According to GGA-PBEsol, the lutetium gold oxide LuAuO (#129) has a shear modulus (Hill average) of 34.06 GPa, a Young's modulus (Hill average) of 92.02 GPa, an elastic constant C11 of 158.7 GPa, an elastic constant C12 of 90.79 GPa, an elastic constant C13 of 72.45 GPa and an elastic constant C33 of 140.9 GPa.